Simulation summary

Calculations on electron transport in orthorhombic Ca2Si with HSE06 + spin-orbit coupling yield a Seebeck coefficient at 300 K (doping 1e+18 per cm³) of -366 μV/K, a Seebeck coefficient at 300 K (doping 1e+19 per cm³) of -181 μV/K, a Seebeck coefficient at 300 K (doping 1e+20 per cm³) of -88 μV/K and a Seebeck coefficient at 300 K (doping 1e+21 per cm³) of -33 μV/K.

Calculations on electron transport in Ba4P2O (Cmce) with HSE06 + spin-orbit coupling yield a Seebeck coefficient at 300 K (doping 1e+18 per cm³) of -416 μV/K, a Seebeck coefficient at 300 K (doping 1e+19 per cm³) of -224 μV/K, a Seebeck coefficient at 300 K (doping 1e+20 per cm³) of -73 μV/K and a Seebeck coefficient at 300 K (doping 1e+21 per cm³) of -27 μV/K.

Calculations on electron transport in ordered Ba0.5Sr1.5CaMoO6 (R3m) with r2SCAN + spin-orbit coupling yield a Seebeck coefficient at 300 K (doping 1e+18 per cm³) of -620 μV/K, a Seebeck coefficient at 300 K (doping 1e+19 per cm³) of -422 μV/K, a Seebeck coefficient at 300 K (doping 1e+20 per cm³) of -232 μV/K and a Seebeck coefficient at 300 K (doping 1e+21 per cm³) of -86 μV/K.

Calculations on holes in BaSrTiO4 (I4mm) with r2SCAN + spin-orbit coupling yield a Seebeck coefficient at 300 K (doping 1e+18 per cm³) of 718 μV/K, a Seebeck coefficient at 300 K (doping 1e+19 per cm³) of 520 μV/K, a Seebeck coefficient at 300 K (doping 1e+20 per cm³) of 325 μV/K and a Seebeck coefficient at 300 K (doping 1e+21 per cm³) of 151 μV/K.

Calculations on p-type conduction in Ca2ZnSbN (P4/mmm) with r2SCAN + spin-orbit coupling (remark: The undoped crystal's own electrons and holes change the coefficient by 10 μV/K or more up to 10²¹ per cm³ at 300 K, up to 10²¹ at 600 K and up to 10²¹ at 900 K, and the second set's often at heavier doping and lower temperature too. Those values hang on the overlap, and on giving electrons and holes the same relaxation time. r2SCAN can close a real gap. HSE06 gives these bands no gap) yield a Seebeck coefficient at 300 K (doping 1e+18 per cm³) of 15 μV/K, a Seebeck coefficient at 300 K (doping 1e+19 per cm³) of 15 μV/K, a Seebeck coefficient at 300 K (doping 1e+20 per cm³) of 15 μV/K and a Seebeck coefficient at 300 K (doping 1e+21 per cm³) of 13 μV/K.

With r2SCAN + spin-orbit coupling, we obtain for holes in TlBr2 (Pnna) a Seebeck coefficient at 300 K (doping 1e+18 per cm³) of 655 μV/K, a Seebeck coefficient at 300 K (doping 1e+19 per cm³) of 458 μV/K, a Seebeck coefficient at 300 K (doping 1e+20 per cm³) of 266 μV/K and a Seebeck coefficient at 300 K (doping 1e+21 per cm³) of 96 μV/K.

With HSE06 + spin-orbit coupling, we obtain for p-type conduction in ordered AuTe0.5S0.5 (Cm) a Seebeck coefficient at 300 K (doping 1e+18 per cm³) of -18 μV/K, a Seebeck coefficient at 300 K (doping 1e+19 per cm³) of -3 μV/K, a Seebeck coefficient at 300 K (doping 1e+20 per cm³) of 89 μV/K and a Seebeck coefficient at 300 K (doping 1e+21 per cm³) of 33 μV/K.

Calculations on p-type conduction in defect chalcopyrite HgIn2Se4 with HSE06 + spin-orbit coupling yield a Seebeck coefficient at 300 K (doping 1e+18 per cm³) of 423 μV/K, a Seebeck coefficient at 300 K (doping 1e+19 per cm³) of 246 μV/K, a Seebeck coefficient at 300 K (doping 1e+20 per cm³) of 131 μV/K and a Seebeck coefficient at 300 K (doping 1e+21 per cm³) of 52 μV/K.

Calculations on electrons in hexagonal Na3Sb (P63/mmc) with r2SCAN + spin-orbit coupling yield a Seebeck coefficient at 300 K (doping 1e+18 per cm³) of -229 μV/K, a Seebeck coefficient at 300 K (doping 1e+19 per cm³) of -81 μV/K and a Seebeck coefficient at 300 K (doping 1e+20 per cm³) of -24 μV/K.

With HSE06 + spin-orbit coupling, we obtain for p-type conduction in NbCoSn half-Heusler a Seebeck coefficient at 300 K (doping 1e+18 per cm³) of 688 μV/K, a Seebeck coefficient at 300 K (doping 1e+19 per cm³) of 491 μV/K, a Seebeck coefficient at 300 K (doping 1e+20 per cm³) of 305 μV/K and a Seebeck coefficient at 300 K (doping 1e+21 per cm³) of 152 μV/K.

Calculations on p-type conduction in Rb3PdH5 (P4/mbm) with HSE06 + spin-orbit coupling yield a Seebeck coefficient at 300 K (doping 1e+18 per cm³) of 500 μV/K, a Seebeck coefficient at 300 K (doping 1e+19 per cm³) of 305 μV/K, a Seebeck coefficient at 300 K (doping 1e+20 per cm³) of 132 μV/K and a Seebeck coefficient at 300 K (doping 1e+21 per cm³) of 32 μV/K.

With HSE06 + spin-orbit coupling, we obtain for electron transport in YZnSn (P63/mmc) a Seebeck coefficient at 300 K (doping 1e+18 per cm³) of -12 μV/K, a Seebeck coefficient at 300 K (doping 1e+19 per cm³) of -12 μV/K, a Seebeck coefficient at 300 K (doping 1e+20 per cm³) of -12 μV/K and a Seebeck coefficient at 300 K (doping 1e+21 per cm³) of -9 μV/K.

With r2SCAN + spin-orbit coupling, we obtain for p-type conduction in KAuSe (Cmcm) a Seebeck coefficient at 300 K (doping 1e+18 per cm³) of 496 μV/K, a Seebeck coefficient at 300 K (doping 1e+19 per cm³) of 302 μV/K, a Seebeck coefficient at 300 K (doping 1e+20 per cm³) of 137 μV/K and a Seebeck coefficient at 300 K (doping 1e+21 per cm³) of 74 μV/K.

Calculations on p-type conduction in Cs2B12H12 (Fm-3) with HSE06 + spin-orbit coupling (remark: The holes are so heavy that they may hop rather than move in bands, which the calculation assumes) yield a Seebeck coefficient at 300 K (doping 1e+18 per cm³) of 871 μV/K, a Seebeck coefficient at 300 K (doping 1e+19 per cm³) of 673 μV/K, a Seebeck coefficient at 300 K (doping 1e+20 per cm³) of 474 μV/K and a Seebeck coefficient at 300 K (doping 1e+21 per cm³) of 275 μV/K.

With HSE06 + spin-orbit coupling, we obtain for holes in Sr3WN4 (Pmn21) a Seebeck coefficient at 300 K (doping 1e+18 per cm³) of 604 μV/K, a Seebeck coefficient at 300 K (doping 1e+19 per cm³) of 407 μV/K, a Seebeck coefficient at 300 K (doping 1e+20 per cm³) of 219 μV/K and a Seebeck coefficient at 300 K (doping 1e+21 per cm³) of 103 μV/K.

With r2SCAN + spin-orbit coupling, we obtain for p-type conduction in InGaAlSb3 (Imm2) (remark: The undoped crystal's own electrons and holes change the coefficient by 10 μV/K or more up to 10¹⁸ per cm³ at 600 K and up to 10¹⁹ at 900 K, and the second set's often at heavier doping and lower temperature too. Those values, of which some even have their sign reversed, hang on the gap, and on giving electrons and holes the same relaxation time. r2SCAN usually makes a gap too narrow. HSE06 gives these bands a gap of 0.72 eV) a Seebeck coefficient at 300 K (doping 1e+18 per cm³) of 363 μV/K, a Seebeck coefficient at 300 K (doping 1e+19 per cm³) of 200 μV/K and a Seebeck coefficient at 300 K (doping 1e+20 per cm³) of 77 μV/K.

With r2SCAN + spin-orbit coupling, we obtain for p-type conduction in Cu3AsO4 (I-42m) (remark: The undoped crystal's own electrons and holes change the coefficient by 10 μV/K or more up to 10²¹ per cm³ at 300 K, up to 10²¹ at 600 K and up to 10²¹ at 900 K, and the second set's often at heavier doping and lower temperature too. Those values, of which some even have their sign reversed, hang on the overlap, and on giving electrons and holes the same relaxation time. r2SCAN can close a real gap. HSE06 gives these bands a gap of 0.39 eV) a Seebeck coefficient at 300 K (doping 1e+18 per cm³) of -17 μV/K, a Seebeck coefficient at 300 K (doping 1e+19 per cm³) of -16 μV/K, a Seebeck coefficient at 300 K (doping 1e+20 per cm³) of -13 μV/K and a Seebeck coefficient at 300 K (doping 1e+21 per cm³) of 15 μV/K.

Calculations on p-type conduction in Ca3Zr2O7 (Cmcm) with r2SCAN + spin-orbit coupling yield a Seebeck coefficient at 300 K (doping 1e+18 per cm³) of 672 μV/K, a Seebeck coefficient at 300 K (doping 1e+19 per cm³) of 475 μV/K, a Seebeck coefficient at 300 K (doping 1e+20 per cm³) of 284 μV/K and a Seebeck coefficient at 300 K (doping 1e+21 per cm³) of 122 μV/K.

Calculations on p-type conduction in CaBiO3 (P21/c) with HSE06 + spin-orbit coupling yield a Seebeck coefficient at 300 K (doping 1e+18 per cm³) of 626 μV/K, a Seebeck coefficient at 300 K (doping 1e+19 per cm³) of 428 μV/K, a Seebeck coefficient at 300 K (doping 1e+20 per cm³) of 229 μV/K and a Seebeck coefficient at 300 K (doping 1e+21 per cm³) of 55 μV/K.

Calculations on p-type conduction in Bi2SeS2 (Immm) with r2SCAN + spin-orbit coupling (remark: The undoped crystal's own electrons and holes change the coefficient by 10 μV/K or more up to 10¹⁹ per cm³ at 600 K and up to 10²⁰ at 900 K, and the second set's often at heavier doping and lower temperature too. Those values, of which some even have their sign reversed, hang on the gap, and on giving electrons and holes the same relaxation time. r2SCAN usually makes a gap too narrow. HSE06 gives these bands a gap of 0.41 eV) yield a Seebeck coefficient at 300 K (doping 1e+18 per cm³) of 444 μV/K, a Seebeck coefficient at 300 K (doping 1e+19 per cm³) of 259 μV/K, a Seebeck coefficient at 300 K (doping 1e+20 per cm³) of 118 μV/K and a Seebeck coefficient at 300 K (doping 1e+21 per cm³) of 43 μV/K.

Calculations on electron transport in ZnPt3O6 (Cmmm) with r2SCAN + spin-orbit coupling (remark: The undoped crystal's own electrons and holes change the coefficient by 10 μV/K or more up to 10²⁰ per cm³ at 600 K and up to 10²⁰ at 900 K, and the second set's often at heavier doping and lower temperature too. Those values, of which some even have their sign reversed, hang on the gap, and on giving electrons and holes the same relaxation time. r2SCAN usually makes a gap too narrow. HSE06 gives these bands a gap of 1.12 eV) yield a Seebeck coefficient at 300 K (doping 1e+18 per cm³) of -702 μV/K, a Seebeck coefficient at 300 K (doping 1e+19 per cm³) of -508 μV/K, a Seebeck coefficient at 300 K (doping 1e+20 per cm³) of -319 μV/K and a Seebeck coefficient at 300 K (doping 1e+21 per cm³) of -149 μV/K.

Calculations on electron transport in AgInS2 (Pna21) with r2SCAN + spin-orbit coupling yield a Seebeck coefficient at 300 K (doping 1e+18 per cm³) of -247 μV/K, a Seebeck coefficient at 300 K (doping 1e+19 per cm³) of -91 μV/K and a Seebeck coefficient at 300 K (doping 1e+20 per cm³) of -26 μV/K.

With r2SCAN + spin-orbit coupling, we obtain for p-type conduction in MgGa2Se2S2 (R-3m) a Seebeck coefficient at 300 K (doping 1e+18 per cm³) of 646 μV/K, a Seebeck coefficient at 300 K (doping 1e+19 per cm³) of 449 μV/K, a Seebeck coefficient at 300 K (doping 1e+20 per cm³) of 266 μV/K and a Seebeck coefficient at 300 K (doping 1e+21 per cm³) of 102 μV/K.

With HSE06 + spin-orbit coupling, we obtain for electrons in HgGaSbTe (R3m) a Seebeck coefficient at 300 K (doping 1e+18 per cm³) of -93 μV/K and a Seebeck coefficient at 300 K (doping 1e+19 per cm³) of -36 μV/K.

Calculations on holes in tetradymite-type Bi2Te2Se (R-3m) with HSE06 + spin-orbit coupling yield a Seebeck coefficient at 300 K (doping 1e+18 per cm³) of 506 μV/K, a Seebeck coefficient at 300 K (doping 1e+19 per cm³) of 323 μV/K, a Seebeck coefficient at 300 K (doping 1e+20 per cm³) of 136 μV/K and a Seebeck coefficient at 300 K (doping 1e+21 per cm³) of 29 μV/K.

Calculations on p-type conduction in Ga2Te2Se (Cc) with HSE06 + spin-orbit coupling yield a Seebeck coefficient at 300 K (doping 1e+18 per cm³) of 399 μV/K, a Seebeck coefficient at 300 K (doping 1e+19 per cm³) of 216 μV/K, a Seebeck coefficient at 300 K (doping 1e+20 per cm³) of 98 μV/K and a Seebeck coefficient at 300 K (doping 1e+21 per cm³) of 36 μV/K.

Calculations on electron transport in Ba2Ta6O15(TeO3)2 (C2/m) with r2SCAN + spin-orbit coupling yield a Seebeck coefficient at 300 K (doping 1e+18 per cm³) of -563 μV/K, a Seebeck coefficient at 300 K (doping 1e+19 per cm³) of -368 μV/K, a Seebeck coefficient at 300 K (doping 1e+20 per cm³) of -203 μV/K and a Seebeck coefficient at 300 K (doping 1e+21 per cm³) of -89 μV/K.

Calculations on electron transport in Ba2Ga2SiO7 (P21) with r2SCAN + spin-orbit coupling yield a Seebeck coefficient at 300 K (doping 1e+18 per cm³) of -381 μV/K, a Seebeck coefficient at 300 K (doping 1e+19 per cm³) of -192 μV/K and a Seebeck coefficient at 300 K (doping 1e+20 per cm³) of -58 μV/K.

With r2SCAN + spin-orbit coupling, we obtain for electrons in CaNb2O6 (Pbcn) (remark: The electrons are so heavy that they may hop rather than move in bands, which the calculation assumes) a Seebeck coefficient at 300 K (doping 1e+18 per cm³) of -791 μV/K, a Seebeck coefficient at 300 K (doping 1e+19 per cm³) of -593 μV/K, a Seebeck coefficient at 300 K (doping 1e+20 per cm³) of -394 μV/K and a Seebeck coefficient at 300 K (doping 1e+21 per cm³) of -197 μV/K.

With r2SCAN + spin-orbit coupling, we obtain for p-type conduction in Li2TeO3 (C2/c) a Seebeck coefficient at 300 K (doping 1e+18 per cm³) of 692 μV/K, a Seebeck coefficient at 300 K (doping 1e+19 per cm³) of 494 μV/K, a Seebeck coefficient at 300 K (doping 1e+20 per cm³) of 298 μV/K and a Seebeck coefficient at 300 K (doping 1e+21 per cm³) of 121 μV/K.

Calculations on holes in KAs4O6Br (P6/mmm) with HSE06 + spin-orbit coupling yield a Seebeck coefficient at 300 K (doping 1e+18 per cm³) of 614 μV/K, a Seebeck coefficient at 300 K (doping 1e+19 per cm³) of 416 μV/K, a Seebeck coefficient at 300 K (doping 1e+20 per cm³) of 225 μV/K and a Seebeck coefficient at 300 K (doping 1e+21 per cm³) of 71 μV/K.

With r2SCAN + spin-orbit coupling, we obtain for p-type conduction in Sr5As4 (Cmce) (remark: The undoped crystal's own electrons and holes change the coefficient by 10 μV/K or more up to 10¹⁸ per cm³ at 600 K and up to 10¹⁹ at 900 K, and the second set's often at heavier doping and lower temperature too. Those values hang on the gap, and on giving electrons and holes the same relaxation time. r2SCAN usually makes a gap too narrow. HSE06 gives these bands a gap of 1.03 eV) a Seebeck coefficient at 300 K (doping 1e+18 per cm³) of 542 μV/K, a Seebeck coefficient at 300 K (doping 1e+19 per cm³) of 344 μV/K, a Seebeck coefficient at 300 K (doping 1e+20 per cm³) of 149 μV/K and a Seebeck coefficient at 300 K (doping 1e+21 per cm³) of 17 μV/K.